compound & case & method & remark & E − E(monoclinic film) [meV per formula unit] \\
\hline
Al-doped, O-deficient tetragonal ZrO2 (P42/nmc) with Al on 12.5% of cation sites and compensating vacancies on 3.12% of O sites & epitaxial constraint: polar phase (001), biaxial strain 0%, orientation of lowest energy for this phase, 1 SQS, Zr28Al4O62 & r2SCAN+rVV10 & this method missed its lab check; the tetragonal cell is distorted, and is tetragonal only on average & -12.5 \\
Sr-doped, O-deficient tetragonal ZrO2 (P42/nmc) with Sr on 6.25% of cation sites and compensating vacancies on 3.12% of O sites & epitaxial constraint: polar phase (111), biaxial strain +2%, orientation of lowest energy for this phase, 1 SQS, Zr30Sr2O62 & r2SCAN+rVV10 & this method missed its lab check & -28.0 \\
Al/Nb-codoped HfO2 in the antipolar Pbca phase, 6.25 cation% Al and 6.25 cation% Nb & epitaxial constraint: polar phase (001), biaxial strain +2%, orientation of lowest energy for this phase, 1 SQS, Hf28Al2Nb2O64 & PBEsol & not checked against measurements & 94.6 \\
Mg-doped, O-deficient tetragonal ZrO2 (P42/nmc) with Mg on 6.25% of cation sites and compensating vacancies on 3.12% of O sites & epitaxial constraint: polar phase (111), biaxial strain +2%, orientation of lowest energy for this phase, 1 SQS, Zr30Mg2O62 & r2SCAN & the same calculation in r2SCAN+rVV10 missed its lab check; the tetragonal cell is distorted, and is tetragonal only on average & -15.6 \\